First-principles data

adsorbed Al(CH3)2ClI → adsorbed Al(CH3)2Cl + adsorbed I on η2-CuAl(001) with Al/Cu termination, lattice axes labelled so that b < c < a
functional: optB88-vdW//rev-vdW-DF2
remark: the same calculation in rev-vdW-DF2 missed its lab check
forward barrier E_a,fwd, referenced to the adsorbed reactant: 0.45 eV

C2(ads) on (Al,Co)-terminated CoAl(110) with AlCl(ads) already present at 6.6 nm⁻², simulation cell of 0.91 nm² in the surface plane
functional: RPBE//rev-vdW-DF2
remark: the same calculation in rev-vdW-DF2 missed its lab check on clean surfaces; the program warned about an electronic state
adsorption energy relative to that on the clean surface (positive = destabilized): 0.32 eV

clean GaAs(001)-c(4×4)β, strained by +3.0% in its plane, neutral Sb atom on As's site, 1.35 nm² slab cell
functional: r²SCAN+rVV10
remark: this method missed its lab check
surface segregation energy relative to the eighth atomic layer (negative when favoured): -0.72 eV
segregation energy from the eighth atomic layer to the second atomic layer (a fourfold site next to two anions) (negative if favourable): -0.34 eV
segregation energy from the eighth atomic layer to the second atomic layer (a threefold site next to one anion) (negative if favourable): -0.43 eV
segregation energy from the eighth atomic layer to the fourth atomic layer (negative if favourable): -0.20 eV
E_seg(8→6) (negative = favourable): 0.03 eV

bare Mo(110), reaction Ti(NMe2)3* → Ti(NMe2)2* + NMe2* (further dissociation; following Ti(NMe2)4 → Ti(NMe2)3* + NMe2*; the grafted Ti is bonded to four Mo of the surface), 1.12 nm² cell
functional: RPBE//r²SCAN+rVV10
remark: not checked against measurements
net energy change on reaction, ΔE: 0.40 eV

amorphous Ga-Zn oxide (Ga:Zn = 5:1), Zn atom (bonded to 5 O; to 6 O without the defect; 2.72 Å from the defect) at interstitial H (charge -1; as a hydroxyl; nearest metals Ga at 2.4 Å, Ga at 2.6 Å, Zn at 2.7 Å, Ga at 3.0 Å and Ga at 3.2 Å)
functional: HSE06 on r²SCAN geometries
remark: such values missed their lab check; a learned potential made the glass; metals trap two of the electrons; includes a lasting rearrangement of the glass
⁶⁷Zn C_Q: 20.1 MHz

reaction cyclo[CCHCHCHCHCH]* → cyclo[CCCHCHCHCH]* + H* on Si-terminated Mo5Si3(110)
functional: harmonic transition-state theory on optB88-vdW//rev-vdW-DF2
remark: the same calculation in rev-vdW-DF2 missed its lab check on barriers
log10 of the forward rate constant in s⁻¹ at 200 °C: 4.5
log10 of the forward rate constant in s⁻¹ at 300 °C: 5.9
log10 of the forward rate constant in s⁻¹ at 400 °C: 6.9
log10 of the reverse reaction rate per site in s⁻¹ at unit coverages and 300 °C: 1.2

amorphous Ga-Zn mixed oxide with a molar Ga-to-Zn ratio of 2:1, O atom (bonded to 3 Ga; 3.33 Å from the defect) at an O vacancy (charge +2; the missing O was bonded to 2 Ga and 1 Zn; nearest metals Ga at 1.9 Å, Ga at 2.1 Å, Zn at 2.5 Å, Ga at 3.4 Å and Ga at 3.5 Å)
functional: DFT (r2SCAN)
remark: not checked against measurements; a learned potential made the glass; without the cell's charged background, about 0.2 eV higher per unit of positive charge; with the core hole its sign may differ
initial-state chemical shift of the O 1s binding energy from its mean in the defect-free film: 0.08 eV
O 1s binding energy shift in the initial-state approximation, relative to the same atom without the defect: -0.33 eV

reaction Si2Cl6* → 2 SiCl3* on Ni-terminated δ-Ni2Si(100) (axes b < a < c) precovered with 3.8 Cl per nm², simulation cell of 1.05 nm² in the surface plane
functional: r²SCAN+rVV10//rev-vdW-DF2
remark: the same calculation in rev-vdW-DF2 missed its lab check on clean surfaces' barriers; the barrier may be too high, as the path starts above the reactants' lowest state; the surface itself rearranges; the layer rearranges into a higher form than its reference, and a lower one may exist; any barrier to entering the layer is left out; only an estimate, as no saddle converged
E_TS relative to the gas-phase reactant: -1.03 eV